{"compound": "ThRh2B2C", "space_group": "I4/mmm, #139", "method": "DFT-PBEsol", "remark": "without LO-TO splitting", "top optical phonon [cm⁻¹]": 1228}
{"compound": "La3Pt7Ag2", "space_group": "C2/m, #12", "system": "neutral vacancy on the platinum sublattice (V_Pt) (7-fold site), 36-atom cell, μ_i = μ_i(pure element)", "method": "DFT-PBEsol", "defect formation energy [eV]": 2.12}
{"compound": "KHgS", "space_group": "C2/m, #12", "method": "DFT-PBEsol", "remark": "doubtful", "hole mass (harmonic mean over directions) [m_e]": 1.584}
{"compound": "BaLa3", "space_group": "P4/mmm, #123", "system": "(110) surface, 7.9 Å thick film", "method": "DFT-HSE06", "calculated band gap [eV]": 0.00}
{"compound": "Ir4Pt2Al3Co3", "space_group": "I4/mmm, #139", "method": "PET-OMat-S (machine-learned potential)", "transverse speed of sound in a polycrystal [km/s]": 2.552, "elastic Debye temperature [K]": 356.5}
{"compound": "PbO", "space_group": "I4/m, #87", "system": "neutral lead self-interstitial (Pb_i), Pb-rich case, periodic cell with 24 atoms", "method": "rVV10", "defect formation energy [eV]": 1.28}
{"compound": "Nb2VC2", "space_group": "P4/mbm, #127", "method": "DFT-r2SCAN", "elastic constant C33 [GPa]": 492.4, "elastic constant C44 [GPa]": 148.7, "energy of mixing from Nb3C2 and V3C2 in the P4/mbm structure [meV/atom]": -66.15, "Poisson's ratio (Hill average)": 0.264, "longitudinal speed of sound in a polycrystal [km/s]": 7.960, "transverse speed of sound in a polycrystal [km/s]": 4.506}
{"compound": "Ti5TaN6", "space_group": "C2/m, #12", "system": "neutral helium interstitial (He_i), 36-atom supercell", "method": "DFT-PBEsol", "density of states within about 0.4 eV of the Fermi level [states/eV per atom]": 0.410}